DFT results

crystal	space group	case	observed	method	remark	result
monoclinic Na2FeS3	P21, #4	-	-	r2SCAN meta-GGA	-	formation energy -0.8 eV/atom
orthorhombic Ba3Ge2Si2Se	Pnma, #62	neutral selenium vacancy defect (VSe)	-	r2SCAN meta-GGA	-	change in net magnetic moment per vacancy 0.00 Bohr magnetons
FeNi2Rh3	Cmmm	-	-	r2SCAN meta-GGA	-	volume per atom 13 A^3/atom
trigonal V6Cd3C4	P-31m, #162	-	-	r2SCAN meta-GGA	-	mass density 7.07 g/cm3; signed distance to the hull of all other phases (positive above) 28 meV per atom; cohesive energy (E_coh) 5.18 eV/atom; D(EF) 0.46 per eV per atom
scheelite HfGeO4	-	-	-	G0W0@r2SCAN (with r2SCAN's spin-orbit coupling added)	-	theoretical minimum direct gap minus fundamental gap from G0W0 with spin-orbit coupling 0.12 eV
orthorhombic LuHf2Pt3Sn2Bi	C2221, #20	-	-	r2SCAN meta-GGA	-	mass density 12.99 g/cm3; signed distance to the hull of all other phases (positive above) 19 meV per atom; cohesive energy (E_coh) 5.84 eV/atom
tetragonal Au4Cd2In	I4/mmm, #139	-	-	r2SCAN meta-GGA	with spin-orbit coupling	signed distance to the hull of all other phases (positive above) 55 meV per atom
monoclinic FeAsO4	-	-	-	r2SCAN meta-GGA	-	OER overpotential 0.75 V; reaction Gibbs energy ΔG of the OH-to-O step 1.98 eV; Gibbs free energy of OH adsorption 1.65 eV; absolute deviation of the OH* → O* reaction free energy from 1.6 eV 0.38 eV
trigonal AlTi6O3	P-3m1, #164	-	-	r2SCAN meta-GGA	-	formation energy -1.8 eV/atom
orthorhombic YCoGa	Pnma, #62	-	-	r2SCAN meta-GGA	-	magnetic moment 0.0 μB per atom
InAl11Sb12	Pmn21	-	-	r2SCAN+rVV10	-	B0 56 GPa
CsAg7Bi8F32	Imm2	-	-	r2SCAN0	-	theoretical band-gap energy 5.7 eV
rhombohedral CaScO2	R-3m, #166	-	-	r2SCAN meta-GGA	-	B0 153 GPa
monoclinic Y4NiS3	P2/c, #13	-	-	r2SCAN meta-GGA	-	theoretical band-gap energy 0.0 eV
monoclinic Ni25Bi15S16	Pm, #6	-	-	r2SCAN+rVV10	-	magnetic moment 0.0 μB per atom
tetragonal Be3CrO6	P-421m, #113	-	-	r2SCAN+rVV10	-	volume per atom 9 A^3/atom
Co5Ni2Pt5	P21/m	(010) surface	-	r2SCAN meta-GGA	-	E_surf 1.6 J/m^2
monoclinic AlTiTe3Cl	Pm, #6	-	-	r2SCAN+D4	-	B0 15 GPa
rhombohedral K3LaIrO6	R-3c, #167	-	-	r2SCANh	-	theoretical band-gap energy 1.9 eV
MnSi2	Fddd	-	-	r2SCAN meta-GGA	-	magnetic moment 0.0 μB per atom
Bi3AsO6	P-1	-	-	HSE06+D3	-	volume per atom 17 A^3/atom
monoclinic Lu2O3	C2/m, #12	-	Lu2O3 (cubic, Ia-3): formation enthalpy -1878.2 kJ/mol (298 K)	r2SCAN meta-GGA	-	formation energy -3.8 eV/atom
trigonal Zr30In5CBi18	P-31m, #162	-	-	DFT (PBEsol)	-	formation energy -0.5 eV/atom
trigonal CoMnV5N7	P3m1, #156	-	-	r2SCAN meta-GGA	-	maximum magnetic moment on an individual atom 2.27 Bohr magnetons; spontaneous magnetization 0.03 T; absolute spin polarisation at the Fermi level 1 %; ferromagnetic stabilization energy relative to the lowest competing magnetic order -15 meV per magnetic atom
orthorhombic Hf2B2O7	Pnma, #62	-	-	HSE06 hybrid DFT	without LO-TO splitting	highest optical phonon frequency at Γ 1145 cm⁻¹
orthorhombic Ba3(O2)7	Amm2, #38	-	-	r2SCAN+rVV10	-	maximum magnetic moment on an individual atom 0.53 Bohr magnetons
trigonal In2Ga2V2O11	P321, #150	-	-	r2SCAN+rVV10	-	shear modulus 42 GPa; Young's modulus of elasticity 106 GPa
triclinic Mg2HgI6	P-1, #2	-	-	HSE06 hybrid DFT	-	formation energy -0.9 eV/atom
monoclinic Zn2SnSiN4	Pc, #7	-	-	r2SCAN+rVV10	-	B0 182 GPa
monoclinic Rb8Zn4Ge4O15(O2)	P21, #4	-	-	r2SCAN meta-GGA	-	self-trapped hole (STH) binding energy 1.31 eV; self-trapped hole level depth 2.75 eV
PtSc6Cl10	P-1	-	-	r2SCAN meta-GGA	-	theoretical lowest direct bandgap 0.96 eV; theoretical band gap with SOC 0.75 eV
Mn2InTaO6	R3	-	-	r2SCANh	-	theoretical lowest direct bandgap 3.39 eV; mass density 7.08 g/cm3; signed distance to the hull of all other phases (positive above) 20 meV per atom